According to PBE, monoclinic HfGeSiN4 in Cm (biaxially strained by -1.2% in the (001) plane) has a lattice constant a of 9.886 Å, a lattice constant b of 6.020 Å, a lattice constant c of 6.190 Å, a density of 7.088 g/cm³, a mean distance to the nearest neighbour of 1.839 Å and a shortest distance from Hf to its first shell of neighbours of 2.024 Å.